* Ho2CdS4 (Fd-3m, no. 227): r2SCAN+rVV10 mean on site force constant (Ho) 148 N/m, mean on site force constant (Cd) 84 N/m, mean on site force constant (S) 116 N/m
* MgMn3CrO8 (Cm, no. 8): r2SCAN+U and HSE06 strongest infrared line 459 cm-1, strongest infrared line's intensity 2054 km/mol, total infrared intensity 10095 km/mol, highest polar longitudinal frequency 717 cm-1
* rock salt lanthanum monoantimonide (Fm-3m, no. 225), holes: HSE06 + spin-orbit coupling highest power factor over relaxation time (300 K) 5.5 ×10¹⁰ W/(m K² s), highest power factor over relaxation time (600 K) 19 ×10¹⁰ W/(m K² s), highest power factor over relaxation time (900 K) 33 ×10¹⁰ W/(m K² s)
* ZnFeF4 (Cmmm): r2SCAN+U rms displacement along one axis at 0 K (Zn) 0.043 Å, rms displacement along one axis at 0 K (Fe) 0.043 Å, rms displacement along one axis at 0 K (F) 0.064 Å
* Rb2KInF6 (P21/c), holes: r2SCAN + spin-orbit coupling (remark: The holes are so heavy that they may hop rather than move in bands, which the calculation assumes) highest power factor over relaxation time (300 K) 16 ×10¹⁰ W/(m K² s), highest power factor over relaxation time (600 K) 12 ×10¹⁰ W/(m K² s), highest power factor over relaxation time (900 K) 9.4 ×10¹⁰ W/(m K² s)
* ordered Ba0.5Ca0.5Te (R-3m, no. 166), at 600 K: r2SCAN+rVV10 cubic forces at classical thermal displacements percent of harmonic 29, four phonon percent of heat carrying phonons scattering 18, tunnelling percent of conductivity 5
* In2AlN3 (Cmc21, no. 36), electrons: r2SCAN + spin-orbit coupling Seebeck coefficient at 300 K (doping 1e+18 per cm³) -258 μV/K, Seebeck coefficient at 300 K (doping 1e+19 per cm³) -97 μV/K, Seebeck coefficient at 300 K (doping 1e+20 per cm³) -27 μV/K
* MgHgZn2Se4 (I-42m): r2SCAN+rVV10 and r2SCAN (remark: signs depend on the cell's orientation) piezoelectric stress coefficient (e14) 0.24 C/m², piezoelectric stress coefficient (e36) 0.13 C/m²
* HfTiB4 (P6/mmm): PBEsol + spin-orbit coupling phonon-limited resistivity at 300 K 6.0 μΩ cm
* YRhO3 (Pnma): r2SCAN meta-GGA rms displacement at 298 K (Y, a) 0.060 Å, rms displacement at 298 K (Y, b) 0.076 Å, rms displacement at 298 K (Y, c) 0.068 Å, rms displacement at 298 K (Rh, a) 0.051 Å, rms displacement at 298 K (Rh, b) 0.055 Å, rms displacement at 298 K (Rh, c) 0.056 Å
* GeAs4S8 (F-43m, no. 216): r2SCAN meta-GGA energy above hull 93 meV/atom, cohesive energy 3.13 eV/atom, density 3.53 g/cm³
* ordered GaSb0.25As0.75 (P-43m, no. 215), at 300 K: r2SCAN+rVV10 median free path (heat carriers) 240 nm, median speed (heat carriers) 2.5 km/s, median lifetime (heat carriers) 110 ps